With PBEsol, we obtain for BaPbTi2O6 (I4mm) (+0.8% (001) biaxial strain) a hole effective mass m_h* harmonically averaged over directions of 0.907 mₑ, an E_strain of 1.088 meV per atom and an average in-plane stress (σ_xx + σ_yy)/2 (tensile > 0) of 1.855 GPa.

With r2SCAN, we obtain for TiP2S6 (Fdd2) a hole effective mass m_h* harmonically averaged over directions of 1.476 mₑ.